Task: estimate the HISS result for the In_Hf–Nb_Hf pair in monoclinic hafnium(IV) oxide in P21/c (net spin 0 μB at charge 0 and 1 μB at charge -1) (remark: the host also self-traps holes; such values missed their lab check).
Answer: photoluminescence linewidth at 0 K for recombination of a valence-band hole with the defect in charge state -1 0.59 eV